First-principles data

the gas-phase reaction SiH2(NEt2)2 → SiH(NEt2)2 + H was studied in ωB97M(2)//PBE0-D3(BJ), where its reaction enthalpy for bond cleavage at 298 K equals 389.8 kJ mol⁻¹. Within PBE0-D3(BJ), the gas-phase reaction InH2Ph → InH2 + Ph (remark: not checked against measurements) is found to have a reaction enthalpy for bond cleavage at 298 K of 300.8 kJ mol⁻¹ and a reaction entropy change at 298 K, 1 bar of 162 J/(mol K). Within r2SCAN-D4//PBE0-D3(BJ), the gas-phase reaction Sn(NMe2)3(OiPr) → Sn(NMe2)3 + OiPr (remark: not checked against measurements) is found to have a reaction enthalpy for bond cleavage at 298 K of 266.7 kJ mol⁻¹. the gas-phase reaction AsMe2(iPr) → AsMe2 + iPr was studied in r2SCAN-D4//PBE0-D3(BJ), where its reaction enthalpy for bond cleavage at 298 K equals 223.8 kJ mol⁻¹. the gas-phase reaction RhCl → Rh + Cl was studied in ωB97M(2)//PBE0-D3(BJ) (remark: not checked against measurements; spin-orbit coupling is treated only roughly; a ground state's spin is unsure), where its reaction enthalpy for bond cleavage at 298 K equals 371.5 kJ mol⁻¹. Within r2SCAN-D4//PBE0-D3(BJ), the gas-phase reaction SnMe3(OSiH3) → SnMe3 + OSiH3 (remark: not checked against measurements) is found to have a reaction enthalpy for bond cleavage at 298 K of 404.0 kJ mol⁻¹. Within CCSD(T)//PBE0-D3(BJ), the gas-phase reaction SnH3(hmds) → SnH3 + hmds (hmds: bis(trimethylsilyl)amido) (remark: not checked against measurements) is found to have a reaction enthalpy for bond cleavage at 298 K of 343.8 kJ mol⁻¹. the gas-phase reaction W(PF3)3 → W(PF3)2 + PF3 was studied in PBE0-D3(BJ) (remark: this method missed its lab check), where its reaction enthalpy for bond cleavage at 298 K equals 285.7 kJ mol⁻¹ and its reaction entropy change at 298 K, 1 bar equals 220 J/(mol K).